Compound, Space group, Case, Method, Theoretical smallest direct gap [eV]
SrLaAuSTe2, "Cmcm, orthorhombic", "(010) face, 14.4 Å film", HISS+SOC, 1.420
SiSTe, "P21/c, monoclinic", "2D sheet, 1 layer", vdW-DF-cx, 2.222
LiHTe, "Pmc21, orthorhombic", "(110) face, 11.2 Å film", HSE06, 3.257
Pb3Sn2S4Se, "I4mm, tetragonal", "(100) face, 4.2 Å film", PBEsol, 1.590
In2Ga3P2Sb3, Cm, -, HSE06, 0.583
Ca4N2BrI, "R-3m, rhombohedral", "(11-20) face, 7.4 Å film", HSE06, 2.030
CdZn4S3Te2, "Imm2, orthorhombic", "(100) face, 8.1 Å film", HISS+SOC, 2.688
ZrSnS3Se, "Pmn21, orthorhombic", "2D sheet, 3 layers", HSE06+D3, 1.546
AlSe, "P63mc, hexagonal", "2D sheet, 2 layers", HSE06@PBE, 3.270
BaGeAs2, I-42d, "(110) surface, 13.2 Å film", r2SCAN, 1.299
InAl3AsSb3, "Cm, monoclinic", "(010) face, 10.8 Å film", r2SCAN, 1.211
In4GaP4As, "Imm2, orthorhombic", "(010) face, 8.2 Å film", HSE06, 1.854